| crystal | symmetry | case | theory | remark | minimum principal value of the onsite force-constant tensor Φii of the scandium atom [eV/Å²] | on-site force constant of Sc along the intermediate principal axis [eV/Å²] | on-site IFC of Sc (stiffest axis) [eV/Å²] |
|---|---|---|---|---|---|---|---|
| rutile SnO2 | P4_2/mnm | scandium at the tin position (Sc_Sn), q = -1 | r2SCAN meta-GGA | - | 12.2 | 15.8 | 20.7 |
| 4H-SiC | - | scandium at the carbon position (Sc_C), 4H polytype, hexagonal C site, charge state +1, Sc relaxed off-center, resembling a vacancy-interstitial pair | HSE06 hybrid DFT | from a small supercell, whose images affect the defect strongly | 21.8 | 29.8 | 33.6 |